DFT results

PBEsol predicts that the (010) facet of rhombohedral In4GaTe3Se2 in R3m, no. 160 (slab thickness = 6.3 Å) has a surface energy of 0.4 J/m2.